First-principles data

SevenNet-l3i5+D3(BJ) (machine-learned potential) gives triclinic ordered Si0.375Ge0.625O2 (P1) an E_mix (ref. SiO2 and GeO2, both C2/c) of 11.69 meV per atom.